DFT results

Calculations on p-type transport in open-framework Si (Si24) with r²SCAN + spin-orbit coupling (remark: The undoped crystal's own electrons and holes change the coefficient by 10 μV/K or more up to 10¹⁹ per cm³ at 900 K, and the second set's often at heavier doping and lower temperature too. Those values hang on the gap, and on giving electrons and holes the same relaxation time. r2SCAN usually makes a gap too narrow. HSE06 gives these bands a gap of 1.03 eV) yield a largest ratio of power factor to scattering time at room temperature of 4.5 ×10¹⁰ W/(m K² s), a largest ratio of power factor to scattering time at 600 K of 12 ×10¹⁰ W/(m K² s) and a largest ratio of power factor to scattering time at 900 K of 20 ×10¹⁰ W/(m K² s).